Ir2K6O9 [Cmcm] by DFT (r2SCAN) => mass that the first step gives off as O2 2.1 %
Ba2NiIrO6 [P3m1] by r2SCAN+U => mass that the first step gives off as O2 3.6 %
Cu4AcNd3O12 [Im-3] by DFT (r2SCAN) => mass that the first step gives off as O2 0.7 %
Ru12Tl12O41 [P3m1] by DFT (r2SCAN) => mass that the first step gives off as O2 0.2 %
Ta4Ti6Hg4O25 [C2] by r2SCAN+U => mass that the first step gives off as O2 2.2 %
PtNa3O4 [P2/c] by DFT (r2SCAN) => mass that the first step gives off as O2 2.4 %